Calculated properties

[r2SCAN ΔSCF] rutile TiO2 (P42/mnm), F on O's site next to a vacancy of O, charge +3, atom: O with 3 Ti at 1.76 to 2.03 Å, 2.8 Å from the defect (remark: such values missed their lab check): O 1s core-level shift relative to the perfect crystal = 0.65 eV, initial-state contribution to the O 1s core-level shift relative to the perfect crystal = 0.50 eV, final-state contribution to the O 1s core-level shift relative to the perfect crystal = 0.15 eV
[PBEsol ΔSCF on r2SCAN+rVV10 geometries] hydroxylated (0001) slab of hexagonal La2O3 (OH coverage: 10.0 nm⁻²), O atom (in AlClHO; bonded to H and Al; accepting an H bond from O) of the adsorbed product of the step O-AlCl2* + H2O → O-AlCl(OH)* + HCl (earlier: AlCl3 monomer binds at O-H and loses Cl as HCl), areal coverage of 0.83 per square nanometer (remark: its lab check passed, but had no case like this; one of several forms of this termination; the surface is metastable, as it has a lower form; the substrate's O line converged slowly; the product may have lower forms; a little less sure, as it converged slowly): O 1s core-level shift with respect to the substrate line = 3.29 eV
[LAK ΔSCF on r2SCAN geometries] amorphous indium gallium zinc oxide with an atomic ratio of In:Ga:Zn = 1:4:1, O atom (neighbours Ga at 1.87 Å (which has 4 O), Ga at 1.94 Å (4 O), Ga at 2.07 Å (5 O), In at 2.43 Å (6 O); 3.42 Å from the defect) at an O vacancy holding one H (charge +1; as H on metal; the missing O was bonded to 1 In, 1 Ga and 2 Zn; nearest metals Zn at 1.9 Å, Zn at 1.9 Å, In at 2.2 Å, Ga at 2.5 Å and Ga at 3.6 Å) (remark: not checked against measurements; a learned potential made the glass; without the cell's charged background, about 0.2 eV higher per unit of positive charge): O 1s BE shift vs. mean O BE of the defect-free film = 0.89 eV
[LAK ΔSCF on r2SCAN geometries] amorphous oxide of In and Ga in the atomic ratio 2:1, O atom (neighbours Ga at 1.95 Å (which has 5 O), In at 2.11 Å (6 O), In at 2.22 Å (6 O), In at 2.26 Å (6 O); 2.74 Å from the defect) at interstitial H (charge -1; as H on metal; nearest metals In at 1.9 Å, In at 1.9 Å, Ga at 2.6 Å, In at 3.2 Å and Ga at 3.3 Å) (remark: not checked against measurements; a learned potential made the glass; usually not the lowest form at this charge; includes a lasting rearrangement of the glass; without the cell's charged background, about 0.2 eV higher per unit of positive charge): O 1s BE shift vs. mean O BE of the defect-free film = -0.69 eV
[HSE06 ΔSCF] amorphous InGa3Zn2O8 with an amorphous HfO2 overlayer, O atom (bonded to 1 Si at 1.62 Å, 1 Ga at 2.16 Å and 1 In at 2.18 Å; bonded to the added Si; 2.5 Å into the amorphous InGa3Zn2O8 from the interface) at Si on Ga's site with added H (charge +2; 1.8 Å into the amorphous InGa3Zn2O8 from the interface) in a stack (remark: atoms' shifts narrowly missed their lab check; one small model of the interface; includes a wider rearrangement of the stack): oxygen 1s binding energy minus its average over the interior of the amorphous InGa3Zn2O8 lacking the defect = 0.73 eV
[r2SCAN ΔSCF on HSE06 geometries] HfO2/SiO2/Si(001), O atom (bonded to 1 B at 1.36 Å and 1 Si at 1.67 Å with an angle of 136°; bonded to the added B; 0.3 Å into the Si from the Si/SiO2 interface at the channel's upper face) at a Si dangling bond (backed by two Si and one O) with B in place of the Si (charge 0; 1.0 Å into the Si from the Si/SiO2 interface at the channel's upper face) in a stack (remark: atoms' shifts narrowly missed their lab check; one small model of the interface): defect-induced shift in the O 1s binding energy of the same atom = 0.37 eV
[HSE06 ΔSCF on r2SCAN geometries] amorphous oxide of In and Zn in the atomic ratio 2:1, O atom (neighbours In at 2.10 Å (which has 3 O), In at 2.10 Å (5 O), In at 2.24 Å (6 O); 2.3 Å from the defect) at an O vacancy (charge 0; the missing O was bonded to 4 In; nearest metals In at 1.4 Å, In at 2.0 Å, In at 2.4 Å, In at 2.8 Å and Zn at 3.7 Å) (remark: not checked against measurements; a learned potential made the glass): O 1s BE shift vs. mean O BE of the defect-free film = -0.17 eV
[HSE06 ΔSCF on r2SCAN+rVV10 geometries] α-cristobalite SiO2(101) with 2.4 OSiMe3 and 2.4 OH per nm², O atom (in CH2O; bonded to C, and to Si of the surface; accepting an H bond from O) of reacted HCHO (turned into C2H5O (with CH3 from the slab, on Si)), coverage 0.61 per nm² (remark: not checked against measurements; one of several forms of this termination; other products may be lower): O 1s binding energy shift relative to O bonded to C in gas-phase HCHO = -2.29 eV
[HSE06 ΔSCF on r2SCAN geometries] amorphous In-Ga-Zn oxide (In:Ga:Zn = 2:3:1), O atom (of a hydroxyl; neighbours In at 2.22 Å (which has 6 O), In at 2.23 Å (6 O), In at 2.27 Å (6 O); H at 0.989 Å; 0.99 Å from the defect) at interstitial H (charge -1; as a hydroxyl; nearest metals In at 2.6 Å, In at 2.7 Å, In at 2.7 Å, In at 2.8 Å and In at 2.9 Å) (remark: a learned potential made the glass; it may ionize in a larger cell; metals trap two of the electrons, and in HSE06 such forms are almost never as stable as charge +1; includes a lasting rearrangement of the glass; without the cell's charged background, about 0.2 eV higher per unit of positive charge): O 1s BE shift vs. mean O BE of the defect-free film = 0.60 eV
[HSE06 ΔSCF on r2SCAN geometries] bixbyite yttria, Ge_Y-Ge_Y, charge 0, on the Y site with 6 O at 2.25 to 2.33 Å and the Y site with 6 O at 2.28 Å, atom: O with 1 Ge at 1.77 Å and 2 Y at 2.38 to 2.47 Å, 1.8 Å from the defect (remark: such values missed their lab check): O 1s core-level shift relative to the perfect crystal = 0.49 eV
[r2SCAN ΔSCF on r2SCAN+rVV10 geometries] bare (110)-oriented molybdenum surface, O atom (bonded to C, and to Mo of the surface; one of 2 alike) of intact adsorbed dicobalt hexacarbonyl tert-butylacetylene, areal coverage of 0.65 per square nanometer (remark: not checked against measurements; partly dissociated, with a bond stretched by over 18%): ΔE_B(O 1s) + Φ(adsorbate-free surface), relative to gaseous Co2(CO)6(HC≡CtBu), O bonded to C = -4.18 eV, initial-state part of the O 1s shift (relative to O bonded to C in gaseous CCTBA, after adding the adsorbate-free surface's work function) = -1.11 eV, final-state (screening) part of the O 1s shift (relative to O bonded to C in gaseous CCTBA, after adding the adsorbate-free surface's work function) = -3.07 eV
[HSE06 ΔSCF on r2SCAN+rVV10 geometries] hydroxylated monoclinic HfO2(-111), with 2.3 terminal OH and 2.3 bridging OH per nm², O atom (in C10H14IrO4; bonded to C and Ir; one of 3 alike) of the adsorbed product of the step O-H* + Ir(acac)3 → O-Ir(acac)2* + Hacac, coverage 0.76 per nm² (remark: not checked against measurements; the product may have lower forms): core-level O 1s binding-energy shift (relative to O bonded to C and Ir in gaseous Ir(acac)3) = 0.33 eV
[HSE06 ΔSCF] amorphous SiO2 with an amorphous HfO2 overlayer, O atom (bonded to 3 Hf at 1.99 to 2.14 Å; 2.2 Å from the defect's centre; 5.0 Å into the amorphous HfO2 from the other interface) at interstitial H (charge -1; 5.2 Å into the amorphous HfO2 from the interface) in a stack (remark: atoms' shifts narrowly missed their lab check; one small model of the interface; includes a wider rearrangement of the stack): defect-induced shift in the O 1s binding energy of the same atom = -0.18 eV
[HSE06 ΔSCF on r2SCAN geometries] amorphous oxide of Ga and Zn in the atomic ratio 2:1, O atom (neighbours Ga at 1.86 Å (which has 4 O), Ga at 1.87 Å (4 O), Ga at 1.91 Å (4 O)), defect-free quenched configuration #7 (remark: not checked against measurements; a learned potential made the glass): O 1s BE shift vs. mean O BE of the defect-free film = 0.39 eV
[r2SCAN ΔSCF] tetragonal STO, La_Sr-V_O, charge +3, on the O site with 2 Ti at 1.96 Å and 4 Sr at 2.67 to 2.85 Å, atom: O with 2 Ti at 1.93 to 2.05 Å, 1 La at 2.63 Å and 3 Sr at 2.64 to 3.02 Å, 2.6 Å from the defect (remark: such values missed their lab check): ΔE_B(O 1s) relative to the same site in the perfect lattice = 0.14 eV, O 1s BE shift referenced to the mean over O sites in the pristine host = 0.13 eV, initial-state O 1s binding-energy shift with respect to the corresponding site in the pristine crystal = 0.16 eV, screening contribution to the O 1s binding-energy shift with respect to the corresponding site in the pristine crystal = -0.02 eV
[LAK ΔSCF on r2SCAN geometries] amorphous oxide of Ga and Zn in the atomic ratio 1:5, O atom (neighbours Zn at 1.95 Å (which has 3 O), Zn at 1.97 Å (4 O), Zn at 2.02 Å (4 O), Zn at 2.02 Å (4 O); 2.99 Å from the defect) at an O vacancy (charge 0; the missing O was bonded to 2 Ga and 1 Zn; nearest metals Ga at 1.5 Å, Ga at 1.5 Å, Zn at 2.1 Å, Zn at 3.0 Å and Zn at 3.4 Å) (remark: not checked against measurements; a learned potential made the glass): O 1s BE shift vs. mean O BE of the defect-free film = 0.11 eV